ωB97M-V/SMD//B3LYP-D4 run on the aqueous cleavage of the Si-N bond of Si(NHSiH3)3-NH2 (a cluster model of silicon nitride) by F⁻ with NH4⁺, 3 further explicit waters, etchant at 1 mol/L, its parts already together, associative path (remark: this method missed its lab check) finished: reactant-complex free energy at 25 °C, referenced to the free reactants = 30.2 kJ mol⁻¹, activation free energy from the separated reactants to the first transition state (Si–F bond formation) at 25 °C = 45.1 kJ mol⁻¹, Gibbs free energy of the intermediate (adduct) relative to the separated reactants at 25 °C = -13.6 kJ mol⁻¹, G_rel(TS2) at 25 °C (Si–N bond rupture, isolated reactants = 0) = 5.2 kJ mol⁻¹, Gibbs free energy of the product complex relative to the separated reactants at 25 °C = -20.9 kJ mol⁻¹
transition-state theory on optB88-vdW//r2SCAN+rVV10 run on Cl-passivated Si(100)-2×1 with each dimer atom bonded to one Cl, AsH3 adsorbed, surface cell area 1.18 nm², p = 10 Pa (remark: not checked against measurements) finished: log₁₀ of the equilibrium fractional surface coverage of the undissociated molecule at 250 °C, reactions excluded = -8.5